[r²SCAN] amorphous In-Zn oxide (In:Zn = 5:1), In atom (bonded to 5 O; 3.63 Å from the defect) at interstitial H (charge -1; as H on metal; nearest metals In at 1.8 Å, In at 1.9 Å, Zn at 2.2 Å, Zn at 3.5 Å and In at 3.5 Å) (remark: such values missed their lab check, which had only other elements; a learned potential made the glass; usually not the lowest form at this charge): C_Q(¹¹⁵In) = 328 MHz, quadrupolar asymmetry parameter ηQ = 0.67
[HSE06 on r2SCAN geometries] amorphous indium zinc oxide with an atomic In:Zn ratio of 2:1, In atom (bonded to 5 O; to 6 O without the defect; 2.47 Å from the defect) at interstitial H (charge -1; as a hydroxyl; nearest metals In at 2.4 Å, In at 2.5 Å, In at 2.6 Å, Zn at 2.6 Å and In at 2.9 Å) (remark: such values missed their lab check, which had only other elements; a learned potential made the glass; the structure isn't a minimum in HSE06; it may ionize in a larger cell; metals trap two of the electrons, and in HSE06 such forms are almost never as stable as charge +1; includes a lasting rearrangement of the glass): C_Q(¹¹⁵In) = 225 MHz